Task: estimate the SevenNet-0+D3(BJ) (machine-learned potential) result for a neutral Ga antisite on the Al site (Ga_{Al}) in Ga3AlNAs3 (Pmm2) (pure-element reservoirs, 32-atom supercell).
Answer: energy of formation 0.9 eV